Calculated properties

ωB97X-D3(BJ) gives gaseous MgCp(OSiMe3)⁺ (doublet, rearranged, cation of: (cyclopentadienyl)(trimethylsiloxo)magnesium) a charge on the Mg atom from Hirshfeld population analysis (HPA) of 0.62 e and a Hirshfeld spin density on Mg of 0.05.